Simulation summary

At the rVV10 level, a neutral sulfur vacancy (V$_{\mathrm{S}}$) (site 3 of 7) in TiMo$_{3}$S$_{7}$Se (space group #6) (supercell size: 24 atoms) shows an electronic density of states near the Fermi level (within about 0.4 eV) of 0.261 states/eV per atom.

At the r2SCAN level, nitrogen-site oxygen (O$_{\mathrm{N}}$) (site 3 of 4) in Hf$_{6}$ZrN$_{7}$ (space group #12) (sublattice concentration 1/21) shows an electronic density of states near the Fermi level (within about 0.4 eV) of 0.301 states/eV per atom.

At the HSE06 level, Ru$_{2}$OsP$_{12}$ (space group #1) shows a computed bandgap energy of 1.99 eV.

According to MACE-MPA-0 (machine-learned potential), Ca$_{2}$Ru$_{3}$O$_{8}$ (space group #12) (remark: without LO-TO splitting) has a highest Γ-point phonon frequency of 625 cm⁻¹.

At the r2SCAN level, copper-site platinum (Pt$_{\mathrm{Cu}}$) in stannite Cu$_{2}$HgGeS$_{4}$ (space group #121) (sublattice concentration 1/8) shows a cell length a of 5.506 Å, a c-axis lattice parameter of 10.59 Å, an avg. dopant–NN distance (4 neighbors) of 2.359 Å and a volume change per atom of 0.892 %.

At the r²SCAN+SOC level, ordered ScHf$_{1.5}$Zr$_{0.5}$Zn$_{3}$ (space group #107) shows an electronic density of states near the Fermi level (within about 0.4 eV) of 0.621 states/eV per atom.

According to PET-OMAD-S (machine-learned potential), AuSbTe(110) surface (space group #15) (8.4 Å slab) has a surface energy σ of 0.27 J/m^2.

At the r²SCAN+D3(BJ) level, gallium-site sodium (Na$_{\mathrm{Ga}}$) (site 1 of 2) in gamma-gallium selenide (space group #160) (sublattice concentration 1/14) shows a cell length a of 3.801 Å, a c-axis lattice parameter of 23.39 Å, an avg. dopant–NN distance (4 neighbors) of 2.993 Å and a volume change per atom of -0.600 %.

According to rev-vdW-DF2, YRh$_{2}$B$_{2}$C(100) surface (space group #139) (5.6 Å slab) (remark: doubtful: it includes the strain energy of another functional's geometry) has a surface energy σ of 2.23 J/m^2.

According to PBEsol, selenium-site sulfur (S$_{\mathrm{Se}}$) (site 1 of 2) in scandium monoselenide (space group #194) (sublattice concentration 1/16) has a substitutional energy of -0.80 eV.

At the HSE06 level, PuCu$_{2}$Si$_{2}$(100) surface (space group #139) (5.9 Å slab) (remark: not the ground state) shows a total magnetic moment per atom of 1.10 μ_B/atom.

At the r2SCAN level, a neutral cesium self-interstitial (Cs$_{\mathrm{i}}$) in Cs$_{2}$SiH$_{6}$ (space group #164) (supercell size: 54 atoms) shows a displacement d$_{max}$ of the most displaced host atom of 1.140 Å.

According to rVV10, a neutral sulfur vacancy (V$_{\mathrm{S}}$) (site 1 of 4) in TiMo$_{3}$S$_{8}$ (space group #25) (supercell size: 24 atoms) has an electronic density of states near the Fermi level (within about 0.4 eV) of 0.253 states/eV per atom.

According to r2SCAN, a (001) thin film of CrAl$_{2}$ (thickness ≈ 12 Å) has a total magnetic moment per atom of 1.05 μ_B/atom.

At the TM level, the (001) surface of PdAu6In2 (space group C2/m) (8.0 Å film) (remark: doubtful: it includes the strain energy of another functional's geometry) shows a surface energy σ of 1.39 J/m^2.

According to HSE06, a neutral platinum vacancy (V$_{\mathrm{Pt}}$) (4-fold site) in Ca$_{2}$Pt$_{3}$PdAl$_{4}$ (space group #115) (supercell size: 40 atoms) has an electronic density of states near the Fermi level (within about 0.4 eV) of 0.381 states/eV per atom.